{"formula": "KHg", "sg": "P-1", "case": "(010) surface", "xc": "r2SCAN", "electron work function [eV]": 2.2}
{"formula": "monoclinic Ca7TiIr16O48 (calcium titanium iridium oxide)", "sg": "C2/m", "case": "(101) face", "xc": "r2SCAN", "remark": "may be polar", "γ_surf [J m-2]": 1.0}
{"formula": "tetragonal ScPd4Cd3 intermetallic", "sg": "I4/mmm", "xc": "r2SCAN", "modulus of elasticity in shear [GPa]": 51, "E [GPa]": 135}
{"formula": "monoclinic BiScO3", "xc": "G0W0 from r2SCAN", "quasi-particle gap from single-shot GW [eV]": 4.18}